With r2SCAN+rVV10, we obtain for PtBe [Pm-3m] a density of 15.07 g/cm³, an energy above competing phases of -27 meV/atom, a cohesive energy of 5.76 eV/atom and a states at Fermi level of 0.40 per eV per atom.
With r2SCAN, we obtain for η-Ti3N2 [R-3m] a density of 5.11 g/cm³, an energy above competing phases of 10 meV/atom, a cohesive energy of 6.39 eV/atom and a states at Fermi level of 0.35 per eV per atom.
Calculations on trechmannite (AgAsS2) with r2SCAN+rVV10 yield a density of 4.82 g/cm³, an energy above competing phases of -15 meV/atom and a cohesive energy of 3.27 eV/atom. Measurements on AgAsS2 (R-3) find a density of 4.7 g/cm³ (trechmannite).
With r2SCAN+rVV10, we obtain for CaHg2 [P6/mmm] a density of 9.95 g/cm³, an energy above competing phases of -38 meV/atom, a cohesive energy of 1.78 eV/atom and a states at Fermi level of 0.43 per eV per atom.
With r2SCAN, we obtain for Mg6Ir7Al16 [Fm-3m] a density of 6.93 g/cm³, an energy above competing phases of -32 meV/atom, a cohesive energy of 4.75 eV/atom and a states at Fermi level of 0.40 per eV per atom.
With r2SCAN+rVV10, we obtain for RbLiSe [P4/nmm] a density of 3.65 g/cm³, an energy above competing phases of -52 meV/atom and a cohesive energy of 3.11 eV/atom.
Calculations on B2 ScCu [Pm-3m] with PBEsol yield a density of 5.45 g/cm³ and a states at Fermi level of 0.63 per eV per atom.
With r2SCAN+rVV10, we obtain for CsCu6P2 [P4/mmm] a density of 6.08 g/cm³, an energy above competing phases of 17 meV/atom, a cohesive energy of 3.81 eV/atom and a states at Fermi level of 0.33 per eV per atom.